Computed values

amorphous In-Ga-Zn-O (In:Ga:Zn = 2:1:1), O atom (of a hydroxyl; neighbours Ga at 1.94 Å (which has 4 O), Zn at 2.19 Å (5 O), Zn at 2.31 Å (4 O); H at 0.973 Å; 0.97 Å from the defect) at interstitial H (charge +1; as a hydroxyl; nearest metals Zn at 2.4 Å, Ga at 2.5 Å, In at 2.7 Å, Zn at 2.8 Å and Ga at 3.1 Å), spectral broadening 1 eV, measured ZnO peak used as the energy calibration standard | r2SCAN with half a core hole (remark: such values missed their lab check; a learned potential made the glass) | O K-edge onset energy (σ = 0.25 Mb): 534.56 eV | E_centroid (O K-edge XAS, 528–548 eV): 539.83 eV | E_peak of the O K-edge absorption (single peak): 537.5 eV
amorphous In-Ga oxide (In:Ga = 1:5), O atom (neighbours Ga at 1.87 Å (which has 4 O), Ga at 1.88 Å (4 O), Ga at 1.90 Å (4 O)), defect-free, quenched sample 3, rearranged to a lower form, 1 eV broadening, energy scale calibrated to ZnO's measured peak | r2SCAN with a full core hole (remark: such values missed their lab check; a learned potential made the glass) | O K-edge onset energy (σ = 0.25 Mb): 533.07 eV | E_centroid (O K-edge XAS, 528–548 eV): 538.66 eV | 1st peak energy in O K-XANES (of 3 peaks): 534.7 eV | O K-edge absorption peak energy (2nd of 3 peaks): 536.2 eV | position of the 3rd of 3 oxygen K-edge X-ray absorption peaks: 538.3 eV
amorphous ternary oxide containing gallium and zinc in a mole ratio of 1 to 1, O atom (neighbours Ga at 1.83 Å (which has 4 O), Ga at 1.88 Å (4 O), Ga at 1.90 Å (4 O)), quenched sample no. 6, free of defects, convolved with a 1 eV broadening function, energies calibrated on the observed peak of ZnO | r2SCAN with half a core hole (remark: such values missed their lab check; a learned potential made the glass) | O K-edge onset energy (σ = 0.25 Mb): 532.92 eV | E_centroid (O K-edge XAS, 528–548 eV): 539.67 eV | 1st peak energy in O K-XANES (of 2 peaks): 535.5 eV | O K-edge absorption peak energy (2nd of 2 peaks): 539.2 eV
amorphous In-Ga-Zn-O (In:Ga:Zn = 1:3:2), O atom (neighbours Ga at 1.87 Å (which has 4 O), Zn at 2.02 Å (5 O), Zn at 2.04 Å (4 O)), quenched sample no. 7, free of defects, convolved with a 1 eV broadening function, energies calibrated on the observed peak of ZnO | r2SCAN with a full core hole (remark: such values missed their lab check; a learned potential made the glass) | O K-edge onset energy (σ = 0.25 Mb): 531.98 eV | E_centroid (O K-edge XAS, 528–548 eV): 538.69 eV | 1st peak energy in O K-XANES (of 6 peaks): 534.0 eV | O K-edge absorption peak energy (2nd of 6 peaks): 537.2 eV | position of the 3rd of 6 oxygen K-edge X-ray absorption peaks: 539.3 eV | 4th peak energy in O K-XANES (of 6 peaks): 541.5 eV
amorphous In-Ga-Zn-O (In:Ga:Zn = 2:1:2), O atom (neighbours Ga at 1.84 Å (which has 4 O), Zn at 2.01 Å (4 O), Zn at 2.07 Å (4 O), In at 2.21 Å (6 O)), quenched sample no. 6, free of defects, convolved with a 1 eV broadening function, energies calibrated on the observed peak of ZnO | r2SCAN with a full core hole (remark: such values missed their lab check; a learned potential made the glass) | O K-edge onset energy (σ = 0.25 Mb): 532.88 eV | E_centroid (O K-edge XAS, 528–548 eV): 538.52 eV | 1st peak energy in O K-XANES (of 2 peaks): 535.0 eV | O K-edge absorption peak energy (2nd of 2 peaks): 537.9 eV
low-density non-crystalline InGaZnO4 (mass density 5.53 g/cm³), O atom (neighbours Ga at 1.84 Å (which has 4 O), In at 2.07 Å (5 O), In at 2.15 Å (5 O)), quenched sample no. 6, free of defects, convolved with a 1 eV broadening function, energies calibrated on the observed peak of ZnO | r2SCAN with a full core hole (remark: such values missed their lab check; a learned potential made the glass) | O K-edge onset energy (σ = 0.25 Mb): 531.64 eV | E_centroid (O K-edge XAS, 528–548 eV): 538.56 eV | 1st peak energy in O K-XANES (of 5 peaks): 534.7 eV | O K-edge absorption peak energy (2nd of 5 peaks): 536.5 eV | position of the 3rd of 5 oxygen K-edge X-ray absorption peaks: 538.5 eV | 4th peak energy in O K-XANES (of 5 peaks): 544.7 eV
amorphous In-Ga-Zn-O (In:Ga:Zn = 2:3:1), O atom (of those within 4 Å) whose 1s level changes most at an O vacancy (charge +2) | r2SCAN with half a core hole (remark: such values missed their lab check; a learned potential made the glass; some sites include a lasting rearrangement of the glass) | O K-edge onset (σ = 0.25 Mb, 1 eV broadening, calibrated to expt. ZnO peak, avg. of 36 sites): 531.91 eV | 36-site minimum of the O K-shell photoabsorption threshold Eth (0.25 Mb crossing, 1 eV smearing, calibrated to the experimental ZnO peak position): 530.55 eV | upper end of the range of oxygen K-edge onsets across 36 sites (defined at 0.25 Mb, 1 eV spectral broadening, energy axis calibrated with the measured ZnO peak): 532.96 eV | 1σ spread in the O K-edge onset energy across 36 sites: 0.54 eV | O K-edge XANES onset at 0.25 Mb (mean of the 8 sites with 2 In and 1 Ga nearest neighbours, broadened by 1 eV, energy scale aligned to the measured ZnO peak): 531.54 eV | 5-site average of the K-shell photoabsorption threshold Eth of O in a coordination environment of 2 In, 1 Ga and 1 Zn (0.25 Mb crossing, 1 eV smearing, calibrated to the experimental ZnO peak position): 531.65 eV
amorphous ternary oxide containing gallium and zinc in a mole ratio of 1 to 5, mean spectrum of 8 random O atoms, quenched sample no. 3, free of defects, convolved with a 1 eV broadening function, energies calibrated on the observed peak of ZnO | r2SCAN with half a core hole (remark: such values missed their lab check; a learned potential made the glass) | O K-edge onset energy (σ = 0.25 Mb): 532.23 eV | E_centroid (O K-edge XAS, 528–548 eV): 538.98 eV | E_peak of the O K-edge absorption (single peak): 536.7 eV